formula	space group	system	method	result
LaYPt2 intermetallic	#38	Ca_{La}, substitution level 1/6	DFT-r2SCAN	energy of substitution 0.6 eV
Sb2TaVO8	Cm	-	PBEsol+U	calculated bandgap 1.4 eV